AlInSi2O7 in No. 5 by PBEsol -> static dielectric constant 12.7
yttrium gallium fluoride YGaF6 in No. 148, at the lattice parameters of InGaF6 by PBEsol -> static dielectric constant 7.5
CaZrGeO5 in C2/c, +1.6% biaxial strain in the (001) plane, other dimensions held by r2SCAN -> static dielectric constant 22.7
zirconium titanium oxide ZrTi2O6 in No. 8, 10 GPa by PBEsol -> static dielectric constant 31.5